[GFN1-xTB (tight binding)] B20 CoSi (P213), +1.5% shear strain between [001] and [110]: energy difference ΔE with respect to the unstrained lattice = 0.545 meV per atom, shear stress = 0.998 GPa
[rev-vdW-DF2] BiSbTe3 (P3m1), [11-20] axis strained uniaxially by +1.5%: energy difference ΔE with respect to the unstrained lattice = 1.089 meV per atom, tension-positive uniaxial stress = 0.692 GPa
[MACE-MPA-0 (machine-learned potential)] ordered IrPdGe0.5Si0.5 (P3m1), +1% (10-10) biaxial strain: energy difference ΔE with respect to the unstrained lattice = 1.484 meV per atom, mean biaxial stress (tension positive) = 1.586 GPa
[PET-MAD-S 1.6+D3(BJ) (machine-learned potential)] Cd2ZnS2Se (Imm2), -3.6% strain along the [010] axis, no transverse cell relaxation: energy difference ΔE with respect to the unstrained lattice = 9.567 meV per atom, tension-positive uniaxial stress = -3.611 GPa
[PET-OMAD-S (machine-learned potential)] LiBiTi2O6 (R3), +3% biaxial strain in the (0001) plane, other dimensions held: energy difference ΔE with respect to the unstrained lattice = 17.49 meV per atom, mean biaxial stress (tension positive) = 7.714 GPa
[GFN1-xTB (tight binding)] Sn7Si5 (P3m1), [11-20] axis strained uniaxially by +2.4%: energy difference ΔE with respect to the unstrained lattice = 1.849 meV per atom, tension-positive uniaxial stress = 0.989 GPa
[BKS (force field)] SiO2 (C2/c), [001] axis strained uniaxially by -0.8% (remark: doubtful: it relaxed to a cell whose proportions differ from the given one's by over 8%): energy difference ΔE with respect to the unstrained lattice = 0.208 meV per atom, tension-positive uniaxial stress = -0.639 GPa
[PET-MAD-S 1.6+D3(BJ) (machine-learned potential)] AlGa5Se6, nanosheet, ε_biax = -0.75% in plane: energy difference ΔE with respect to the unstrained lattice = 1.098 meV per atom, mean in-plane 2D stress (positive = tensile) = -0.784 N/m
[MACE-MPA-0 (machine-learned potential)] cuprite (Cu2O), +2.4% (001) biaxial strain: energy difference ΔE with respect to the unstrained lattice = 2.906 meV per atom, mean biaxial stress (tension positive) = 1.459 GPa
[MACE-MPA-0+D3(BJ) (machine-learned potential)] greenockite (CdS), [11-20] axis strained uniaxially by +1%: energy difference ΔE with respect to the unstrained lattice = 0.211 meV per atom, tension-positive uniaxial stress = 0.274 GPa
[optB88-vdW] half-Heusler TiCoSb (F-43m), [110] axis strained uniaxially by -2.4%: energy difference ΔE with respect to the unstrained lattice = 5.728 meV per atom, tension-positive uniaxial stress = -4.375 GPa
[PBE+D4] CaCl2 (Fm-3m), +3% biaxial strain in the (001) plane, other dimensions held: energy difference ΔE with respect to the unstrained lattice = 14.39 meV per atom, mean biaxial stress (tension positive) = 2.864 GPa
[LDA] GeSe, nanosheet, ε_biax = +2% in plane: energy difference ΔE with respect to the unstrained lattice = 6.952 meV per atom, mean in-plane 2D stress (positive = tensile) = 1.312 N/m
[PET-OMAD-S+D3(BJ) (machine-learned potential)] AgCuS (Cmcm), -3.6% biaxial strain in the (010) plane (remark: doubtful: it relaxed to a cell whose proportions differ from the given one's by over 8%): energy difference ΔE with respect to the unstrained lattice = 13.65 meV per atom, mean biaxial stress (tension positive) = -3.671 GPa
[MACE-MPA-0 (machine-learned potential)] Pt2Mo-type VNi2, [010] axis strained uniaxially by -3%: energy difference ΔE with respect to the unstrained lattice = 3.296 meV per atom, tension-positive uniaxial stress = -2.769 GPa
[Tersoff (force field)] ordered Ge0.25Si0.75 (Pm), -1.5% (001) biaxial strain: energy difference ΔE with respect to the unstrained lattice = 6.125 meV per atom, mean biaxial stress (tension positive) = -3.230 GPa